{"compound": "Zr3V3C", "space_group": "Fd-3m, #227", "system": "compare: mixture", "method": "DFT (PBEsol)", "band gap in PBEsol [eV]": 0.00}
{"compound": "Zr15N16", "space_group": "P-1", "system": "compare: elements", "method": "DFT (PBEsol)", "band gap in PBEsol [eV]": 0.00}
{"compound": "V5Al2C3", "space_group": "R-3m, #166", "system": "compare: mixture", "method": "DFT (PBEsol)", "band gap in PBEsol [eV]": 0.00}
{"compound": "CaPdSi", "space_group": "P21/c, #14", "system": "compare: mixture", "method": "DFT (PBEsol)", "band gap in PBEsol [eV]": 0.00}
{"compound": "TiGeSi", "space_group": "Cmcm", "system": "compare: mixture", "method": "DFT (PBEsol)", "band gap in PBEsol [eV]": 0.00}
{"compound": "LaPdSb2", "space_group": "P4/nmm, #129", "system": "compare: mixture", "method": "DFT (PBEsol)", "band gap in PBEsol [eV]": 0.00}
{"compound": "Ruddlesden-Popper Sr2IrO4", "system": "compare: mixture", "method": "DFT (PBEsol)", "band gap in PBEsol [eV]": 0.00, "expt.": "optical gap = 0.3 eV (298 K, approximate value, optical conductivity)"}
{"compound": "PoO2", "space_group": "Fm-3m, #225", "system": "compare: elements", "method": "DFT (PBEsol)", "band gap in PBEsol [eV]": 1.53}
{"compound": "MoRhP", "space_group": "Pnma, #62", "system": "compare: mixture", "method": "DFT (PBEsol)", "band gap in PBEsol [eV]": 0.00}
{"compound": "Y2CoSn6", "space_group": "Cmmm, #65", "system": "compare: mixture", "method": "DFT (PBEsol)", "band gap in PBEsol [eV]": 0.00}
{"compound": "HfNi4As2", "space_group": "P42/mnm", "system": "compare: elements", "method": "DFT (PBEsol)", "band gap in PBEsol [eV]": 0.00}
{"compound": "Zr6Si2O15", "space_group": "Cm, #8", "system": "compare: elements", "method": "DFT (PBEsol)", "band gap in PBEsol [eV]": 2.18}